Calculated properties

Formula, System, Theory, Remark, "Segregation energy of Ge from the film's middle, negative if favorable [eV per Ge]"
"m-ZrO2 (111) slab in vacuum (P21/c, 6 cation layers)", "bare, 1 Ge replacing Zr per 49 Å² cell, dopants in the second cation layer of the film", r2SCAN+rVV10, this method missed its lab check, -0.377
free-standing rutile (P42/mnm) SnO2(110) slab with 6 cation layers, "2×1, bare, 1 Ge for Sn per cell (43 Å²), dopants in the topmost cation layer", r2SCAN on r2SCAN+rVV10 geometries, the same calculation in r2SCAN+rVV10 missed its lab check, -0.158